crystal & symmetry & system & theory & remark & result \\
\hline
SiF$_{3}$I(a) → SiF$_{2}$I(a) + F(a) step on the C49-TiSi$_{2}$(021) slab terminated by Si (bulk cell with a < c < b) & - & - & optB88-vdW//rev-vdW-DF2 & not checked against measurements; a pose with a barely broken bond is lower & reaction energy for separately adsorbed reactants and products -0.52 eV \\
freestanding HfO$_{2}$ membrane with (111) faces and 3 cation layers, derived from the polar oIII polymorph (Pca2_1) & - & polar axis c, with 4 × (O replaced by 2 F) on each face per 45 Å² cell, faces named by its polarization as cut & LDA on r2SCAN+rVV10 geometries & not checked against measurements; the film left that phase as it relaxed, and what it became depends on the search & area-normalized excess energy ΔE/2A (average of both faces, relative to the crystal and free HF and H$_{2}$O at 0 K) -1.011 J/m²; E − E$_{ref}$ (ref.: bulk monoclinic P21/c with isolated HF and H$_{2}$O at 0 K) -423.6 meV per cation; reaction energy relative to the bare film per O replaced by 2 F, consuming HF and releasing H$_{2}$O (negative if favorable) -1.821 eV; vacuum level of the positively polarized surface relative to the negatively polarized surface 0.39 eV \\
the gas-phase dissociative electron attachment e⁻ + Zn(allyl)2 → Zn(allyl)⁻ + allyl & - & - & ωB97M-V//ωB97X-D3(BJ) & not checked against measurements & thermodynamic threshold energy at 0 K 1.17 eV \\
interstitial H at the coincidence interface of tetragonal MoSi2(110) with TiN(001) & - & one solute atom per 1.06 nm², matched at 6:12 surface cells, rotated by 1.7°, TiN strained by 2.7% and -3.8% & r²SCAN & not checked against measurements; an idealized interface, with no sites tried inside the TiN & E$_{FS}$^seg, bulk MoSi$_{2}$ interstitial site to MoSi$_{2}$ fracture surface (negative if bound) -1.59 eV \\
amorphous Al2O3 with 7.2 F per nm² & - & surface O atom (bonded to Al, and to Ti of the adsorbate; 0.4 Å above the adsorbate-free surface's top heavy atom) beside intact adsorbed TiCl4, coverage 0.90 per nm² & HSE06 ΔSCF on r2SCAN+rVV10 geometries & its lab check passed, but had no case like this; one small patch, and a learned potential made the glass; the surface is metastable, as it has a lower form; partly dissociated, with a bond stretched by over 18%; a bond of the surface opens & O 1s core-level binding energy (CLBE, from the surface's pre-adsorption vacuum level, aligned to one measured peak) 537.28 eV; oxygen 1s core-electron binding energy shift (ΔCEBE) from the same level in the substrate -0.44 eV \\
Zr-doped t-HfO$_{2}$ (P42/nmc, 50% Zr on cation sites) & - & stress-free, one quasi-random Hf16Zr16O64 cell & GGA-PBEsol & the same calculation in r2SCAN+rVV10 missed its lab check; functionals disagree widely & mean static dielectric constant at fixed strain 63.5; smallest principal value of ε$_{r}$^S (static) 18.8; middle eigenvalue of the static dielectric tensor at fixed strain 84.2; greatest principal value of the static relative permittivity tensor at zero strain change 87.6 \\
thermal atomic layer deposition of Mo₃Si from Mo(CO)₆, followed by SiCl₄ and then H₂, on the Si-terminated Mo₃Si(110) surface & - & doses: 10 Pa for 2 s then 100 Pa for 10 s then 100 Pa for 10 s, with 5 s purges & a mean-field microkinetic model on rev-vdW-DF2 (worse than guessing on published processes) & this model missed its lab check; growth from the precursor alone may be false; the model has no sink for the precursor's carbon, so any that stays limits growth; no growth of Mo3Si; that may be false, as this functional puts deposition too far uphill & net Mo gain per ALD cycle at a substrate temperature of 200 °C 0.00 atoms/nm²; net Si gain per ALD cycle at a substrate temperature of 200 °C 0.00 atoms/nm²; net Mo gain per ALD cycle at a substrate temperature of 300 °C 0.0050 atoms/nm²; net Si gain per ALD cycle at a substrate temperature of 300 °C 0.010 atoms/nm²; net Mo gain per ALD cycle at a substrate temperature of 400 °C 0.015 atoms/nm²; net Si gain per ALD cycle at a substrate temperature of 400 °C 0.0076 atoms/nm² \\
amorphous AlOF & - & reaction Al* + 3 F* + 3 HBr(g) → Al vacancy + AlBr3(g) + 3 HF(g) at a top Al atom (originally bonded to 4 F and 2 O), in a rebuilt form of the surface, 1.39 nm² cell & ωB97M-V//r2SCAN+rVV10 & r2SCAN+rVV10 missed its lab check on which materials etch; one site of one small amorphous model & overall reaction energy per atom removed 6.05 eV \\
an O vacancy near the interface of amorphous Al2O3 on amorphous InGa3Zn2O8 & - & 5.0 Å into the amorphous InGa3Zn2O8 from interface 1, at a site bonded to 2 Ga + 2 Zn & HSE06 & one site in one model; the glass itself may hold the carrier; includes a wider rearrangement of the stack; not converged with the cell's size; a lower structure may be missing; this method missed its lab check; includes rebonding & mass-weighted displacement ΔQ between charge states +2 and 0 15.0 amu^½ Å \\
Ga-Zn-O in the amorphous phase (Ga:Zn at. ratio 1:1) & - & O atom (bonded to 2 Ga and 2 Zn at 1.92 to 2.21 Å), defect-free, quenched sample 1 & r2SCAN with semicore states & such values missed their lab check; a learned potential made the glass & C_Q (e²qQ/h) of ¹⁷O -2.71 MHz \\
amorphous InGaZnO4 of low density (4.75 g/cm³) & - & O atom (bonded to 2 In and 1 Zn; 3.04 Å from the defect) at an O vacancy holding two H (charge 0; as two H on metals; the missing O was bonded to 2 In and 1 Ga; nearest metals Ga at 1.9 Å, In at 2.3 Å, In at 2.3 Å, In at 3.5 Å and Zn at 4.0 Å) & r²SCAN & such values missed their lab check; a learned potential made the glass & C_Q (e²qQ/h) of ¹⁷O 4.89 MHz; asymmetry parameter of the nuclear quadrupole interaction 0.27 \\
the aqueous equilibrium [CdF(H2O)5]⁺ ⇌ [CdF(OH)(H2O)3] + H2O + H⁺ & - & - & ωB97M-V/SMD//B3LYP-D4 with 12 explicit outer waters & this method missed its lab check; the method's mean absolute error on like measurements is 1.6 log units & −log K$_{a}$ at 25 °C 11.4; standard Gibbs free energy of reaction at 25 °C 64.8 kJ mol⁻¹ \\
wz-Al$_{0.83}$Sc$_{0.17}$N with a cation-site In concentration of 8.33% & - & stress-free, one quasi-random Al36Sc8In4N48 cell, lowest unconstrained path found for polarization reversal in 48 formula units & r2SCAN+rVV10 & - & volume per cation site (TS) 22.94 Å³; axial ratio c/a of the saddle-point configuration 1.569; calculated E$_{gap}$ (at the transition state) 3.26 eV \\
HfSi (hafnium monosilicide) & Pnma, No. 62 & complex of one Si atom on an Hf site and one Hf vacancy & r²SCAN & this method missed its lab check on diffusion in compounds; a lower path may exist & migration barrier along the a axis 3.89 eV; diffusion activation energy Q along the a axis, defect formation plus migration, stoichiometric composition at 300 °C 9.36 eV; b-axis migration barrier 2.81 eV; total diffusion barrier along the b axis including defect formation, at stoichiometry and 300 °C 8.29 eV; diffusion barrier along [010] with the lowest metastable state along the pathway as the energy zero 2.73 eV; c-axis migration barrier 3.05 eV \\
the gas-phase ligand exchange Si(CH3)3(N(CH3)2) + Zn(C2H5)2 → Si(CH2CH3)(CH3)2(N(CH3)2) + Zn(C2H5)(CH3) & - & - & PW6B95-D3(BJ)//ωB97X-D3(BJ) & not checked against measurements & enthalpy barrier at 298 K with respect to the free reactants on the singlet potential energy surface 140.8 kJ mol⁻¹ \\
P21/c monoclinic phase of ZrO$_{2}$ with Y dopants on 6.25% of cation sites and Ta co-dopants on 6.25% & - & stress-free, one quasi-random Zr28Y2Ta2O64 cell & HSE06 on r2SCAN+rVV10 geometries & not checked against measurements & offset of the highest occupied level from that of the polar Pca2_1 phase, aligned at the anions -0.01 eV; E$_{CBM}$ − E$_{CBM}$(polar Pca21 phase), aligned at the anions -0.18 eV \\